{"formula": "Si: the Si(001) surface with 2 Br and 2 Si added, structure 978bb5", "xc": "PBEsol", "energy relative to the starting structure [eV]": -0.46}